Computed values

- 3R-MoTe2, two-dimensional crystal, layer number N = 1: LDA cleavage energy 0.2 J/m²